Ti2PoO6 (Pbcn) / r2SCANh / ion-clamped dielectric constant 6.56 / frequency of the lowest Γ-point optical mode 40 1/cm / maximum phonon frequency ω_max at Γ (with NAC) 868 1/cm
In3SnO6 (R-3) / r2SCAN / width of the transparency window above the lowest plasmon 3.11 eV / width of the energy window where the principal components of Re ε differ in sign 0.00 eV / CIELAB chroma 27 / L* colour parameter 13 / redness (a*) 16 / color coordinate b* -21
BaAu2O2 (I4/mmm) / r2SCAN / E_f -1.2 eV atom⁻¹
Co3Mn7O11 (P1) / r2SCAN+U / mean free path at which the normalized cumulative κph reaches 0.5 at room temperature in r²SCAN+U BTE calculations 27.4 nm / four-phonon scattering fraction for heat-carrying modes at room temperature from the Boltzmann transport equation with r2SCAN+U 6.8 %
Mg8Ti3TaCO7N4 (P3m1) / r2SCAN / lowest principal plasma energy 0.00 eV / intermediate principal plasma energy normalized to the largest 1 / solar absorptance αs (flat surface) 57 % / T_vis (daylight, 200 nm thick film) 8 % / negative of the ratio of the real to the imaginary part of the permittivity at 555 nm 0.00 / reflectance R at λ = 555 nm 9 %
CuSi2P3 (Cc) / r2SCAN / magnetic moment per atom 0.0 Bohr magnetons per atom
LiCuF4 (I4/mcm), (111) surface plane / r2SCAN / γ_surf 0.3 J/m²
TlSrMg3V3O12 (C2/c), temperature: 300 / Boltzmann equation in PET-MAD, on a structure that the potential relaxed and DFT didn't / Tr(κL)/3 at room temperature (BTE, ML interatomic potential) 1.57 W/(m K) / largest principal value of the lattice thermal conductivity tensor at room temperature (machine learning interatomic potential, phonon BTE) 2.00 W/(m K) / MLIP-BTE phonon thermal conductivity at room temperature, minimised over all directions 1.23 W/(m K) / κL anisotropy (max/min) at room temperature from the phonon BTE with an ML potential 1.63 / MLIP-BTE average κ_lat at room temperature with no isotope scattering 1.58 W/(m K) / average phonon linewidth as a percentage of frequency at room temperature from a BTE calculation with a machine learning potential (MLP) 3.08 %
In2TeSe4 (I4/m) / HSE06 / computed band-gap energy 2.0 eV
Tl3AsSe3 (P213), temperature: 600, bands: hse06, carriers: holes, doping: 19 / strained cells' stresses (r2SCAN+rVV10) / longitudinal elastic modulus (AMSET input) 37 GPa
ScVB4 (P6/mmm) / r2SCAN / E_f -0.9 eV atom⁻¹
AcCrS3 (Pnma) / a calculation of effective masses (r2SCAN on HSE06's structure, without spin-orbit coupling) / average effective mass of holes 0.85 mₑ / hole effective mass in the lightest direction 0.38 mₑ / effective hole mass mh* along the direction of largest mass 2.33 mₑ / density of states effective mass of holes mdh 1.22 mₑ / splitting between the top two valence bands at the VBM 0.18 eV / smallest energy separation to the next band among states near the valence band maximum 0.10 eV
CsRbHfMoN4 (P213), (110) surface plane / r2SCAN / ionization potential 3.1 eV
Cs2Au3Br (P-3m1), (11-22) surface plane / r2SCAN+rVV10 / work function φ 2.8 eV
Cu3AsO3 (R3c) / r2SCAN+U / computed band-gap energy 2.2 eV
AgCuMgGeTe4 (I-4), temperature: 900, bands: hse06, carriers: electrons, doping: 19 / phonons at Γ and the response to a field (r2SCAN+rVV10) / total (electronic + ionic) dielectric constant passed to AMSET 12.7 / effective polar optical phonon energy 25 meV